First-principles data

## trigonal In2TaTi3C2 (space group P3m1), (11-20) surface, film 7.8 angstroms in thickness
r2SCAN meta-GGA results
nearest-neighbor distance averaged over all atoms: 2.283 angstrom
extent of the slab's atomic coordinates along the surface normal: 6.345 angstrom
min. internuclear distance: 1.996 angstrom

## L21 InCu2Zr, (110) surface, film 9.0 angstroms in thickness
r2SCAN meta-GGA results
nearest-neighbor distance averaged over all atoms: 2.721 angstrom
extent of the slab's atomic coordinates along the surface normal: 7.103 angstrom
min. internuclear distance: 2.678 angstrom

## hexagonal Ga6Au3Sr2 (space group P-62m), (10-10) surface, film 13.6 angstroms in thickness
r2SCAN meta-GGA results
nearest-neighbor distance averaged over all atoms: 2.671 angstrom
extent of the slab's atomic coordinates along the surface normal: 11.38 angstrom
min. internuclear distance: 2.495 angstrom

## orthorhombic MgSr2Sb2 (space group Cmc21), (100) surface, film 4.7 angstroms in thickness
HSE06 hybrid DFT results
nearest-neighbor distance averaged over all atoms: 2.947 angstrom
extent of the slab's atomic coordinates along the surface normal: 2.605 angstrom
min. internuclear distance: 2.790 angstrom

## monoclinic Pd5Se (space group C2/m), (010) surface, film 10.8 angstroms in thickness
r2SCAN meta-GGA results
nearest-neighbor distance averaged over all atoms: 2.530 angstrom
extent of the slab's atomic coordinates along the surface normal: 8.844 angstrom
min. internuclear distance: 2.450 angstrom

## hexagonal Fe3As (space group P63/mmc), (0001) surface, film 8.4 angstroms in thickness
r2SCAN meta-GGA results
nearest-neighbor distance averaged over all atoms: 2.540 angstrom
extent of the slab's atomic coordinates along the surface normal: 6.737 angstrom
min. internuclear distance: 2.496 angstrom

## orthorhombic Al2ZnBa2 (space group Immm), (010) surface, film 10.3 angstroms in thickness
DFT (PBEsol) results
nearest-neighbor distance averaged over all atoms: 2.902 angstrom
extent of the slab's atomic coordinates along the surface normal: 9.151 angstrom
min. internuclear distance: 2.533 angstrom

## YBiV2O8 (space group I-4m2), (100) surface, 7.2 Å film
HSE06 hybrid DFT results
nearest-neighbor distance averaged over all atoms: 1.779 angstrom
extent of the slab's atomic coordinates along the surface normal: 6.365 angstrom
min. internuclear distance: 1.619 angstrom